| Formula | System | Functional | Remark | Result |
|---|---|---|---|---|
| Si(100)-(2×1) with Br-saturated dimers (1 Br on each dimer Si) | one impact of a neutral 25 eV Ar atom, incident along the normal, aimed at a point 0.1 Å from the highest atom, which is Br, on a line that passes 0.10 Å from Br 2.1 Å above the top and 0.70 Å from Si at the top, slab at 0 K, depths below the host's highest atom, negative above it | r2SCAN molecular dynamics | one trajectory, not a mean | depth of the projectile (at 48.8 fs) -4.20 Å |
| bare W(100) slab | one impact of a neutral 8 eV He atom, incident along the normal, on a line that passes 1.18 Å from W at the top and 1.37 Å from W 1.5 Å below the top, slab at 0 K, depths below the host's highest atom, negative above it | r2SCAN molecular dynamics | one trajectory, not a mean | depth of the projectile (at 0.7 fs) -3.27 Å; depth of the projectile (at 4 fs) -2.62 Å; depth of the projectile (at 7.3 fs) -1.97 Å; depth of the projectile (at 10.8 fs) -1.32 Å; depth of the projectile (at 14.6 fs) -0.69 Å; depth of the projectile (at 19.1 fs) -0.24 Å |
| bare m-HfO₂(-111) surface | one impact of a neutral 50 eV Ar atom, incident along the normal, aimed at a point 0.1 Å from the highest atom, which is O, on a line that passes 0.10 Å from O at the top and 1.82 Å from Hf 0.9 Å below the top, slab at 0 K, depths below the host's highest atom, negative above it | r2SCAN molecular dynamics | one trajectory, not a mean | depth of the projectile (at 30.8 fs) -0.14 Å; depth of the projectile (at 61.9 fs) -0.09 Å; depth of the projectile (at 90.6 fs) -0.61 Å; depth of the projectile (at 115.9 fs) -1.18 Å; depth of the projectile (at 163.7 fs) -2.35 Å; depth of the projectile (at 189.3 fs) -2.97 Å |
| bare Pt(111) slab | one impact of a neutral 6.8 eV Xe atom, incident at 45° from the normal, on a line that passes 1.59 Å from Pt at the top and 1.69 Å from Pt at the top, slab at 0 K, depths below the host's highest atom, negative above it | r2SCAN molecular dynamics | one trajectory, not a mean | depth of the projectile (at 1.3 fs) -4.24 Å; depth of the projectile (at 24 fs) -3.72 Å; depth of the projectile (at 44.4 fs) -3.26 Å; depth of the projectile (at 64.9 fs) -2.80 Å; depth of the projectile (at 85.8 fs) -2.35 Å; depth of the projectile (at 108.6 fs) -1.96 Å |
| C(0001) (graphite) | one impact of a neutral 48 eV Ar atom, incident along the normal, aimed at a point 0.1 Å from the middle of the widest gap between the top atoms, on a line that passes 1.32 Å from C at the top and 1.36 Å from C at the top, slab at 0 K, depths below the host's highest atom, negative above it | r2SCAN molecular dynamics | one trajectory, not a mean | depth of the projectile (at 0.9 fs) -3.17 Å; depth of the projectile (at 5.1 fs) -2.52 Å; depth of the projectile (at 9.5 fs) -1.87 Å; depth of the projectile (at 14.2 fs) -1.23 Å; depth of the projectile (at 16.4 fs) -0.98 Å; depth of the projectile (at 22.6 fs) -0.50 Å |
| bare Cu(111) slab | one impact of a neutral 25 eV Ne atom, incident along the normal, aimed at a point 0.1 Å from the highest Cu atom, on a line that passes 0.10 Å from Cu at the top and 1.36 Å from Cu 2.1 Å below the top, slab at 0 K, depths below the host's highest atom, negative above it | r2SCAN molecular dynamics | the pseudopotentials make the closest collision's repulsion too low; one trajectory, not a mean | depth of the projectile (at 30.9 fs) -1.85 Å; depth of the projectile (at 38.2 fs) -2.48 Å; depth of the projectile (at 45.5 fs) -3.11 Å |